With DD-RSH-CAM, we obtain for an interstitial ruthenium atom in cuprite Cu2O (remark: the guest may have taken a host atom's site; this charge state isn't settled) a dNN(Ru–O) at q = +1 of 1.93 Å and a dNN(Ru–O) at q = 0 of 1.96 Å.